We ran PBEsol on W2CuPt (space group Pmmm) and found that its compression modulus is 285 GPa.
When Zr4CN (space group Cmmm, No. 65) is calculated with PET-OMAD-S (machine-learned potential), the compression modulus is 161 GPa.
When Zn2InGa3O8 (space group R-3m) is calculated with SevenNet-0 (machine-learned potential), the compression modulus is 159 GPa.
When Ga2Al2P3Sb (space group R3m, No. 160) is calculated with MACE-MPA-0 (machine-learned potential), the compression modulus is 74 GPa.